| Compound | Symmetry | Case | Functional | Magnetic moment [μB/atom] |
|---|---|---|---|---|
| MnHg3Se4 | P-43m | spins alternating (110) planes | PBEsol+SOC | 0.00 |